compound	symmetry	system	functional	result
Sc$_3$ZnAl$_3$Ge$_2$	P31m, No. 157	neutral Al self-interstitial, cell size N$_{atoms}$ = 27	DFT-PBEsol	density of states N(E) averaged over approximately E$_F$ ± 0.4 eV 0.469 states/eV per atom
Ti$_2$NbIn(001) surface	Cmcm, No. 63	7.1 Å thick film	DFT-PBEsol	γ$_{surf}$ 2.01 J m-2
Mg$_5$Pt$_6$Al(001) surface	Immm, No. 71	18.7 Å thick film	OFR2	calculated energy gap 0.00 eV
Mg2BiO4	I41/amd	neutral O vacancy, 28-atom cell, from the pure elements	DFT-PBEsol	formation energy 1.25 eV